Computed values

We ran LDA on a TiO2/SiO2 superlattice (anatase structure, (001) orientation) (cation planes per layer: 2 and 1 alternating, stress: 0, space group: C2/c, axes: ideal anatase cell, a ≤ b) (remark: the same calculation in r2SCAN+rVV10 missed its lab check) and found that its frequency of the soft mode polarized along a is 394 1/cm, its ω_soft (E ∥ b) is 394 1/cm, its polar soft-mode frequency ω_SM along c is 478 1/cm, its a-axis soft-mode contribution normalized to the a-axis ionic dielectric constant is 0.12, its relative contribution of the soft mode to the lattice dielectric constant along b is 0.12 and its fractional soft-mode contribution to ε_ion along c is 0.81.